Q: What does LAK give for palladium?
A: The bulk modulus is 131 GPa.
As measured, it has a bulk modulus of 180.8 GPa (fcc).

Task: estimate the MACE-MPA-0 (machine-learned potential) result for CaHgGeSe3 (P-6).
Answer: bulk modulus 21 GPa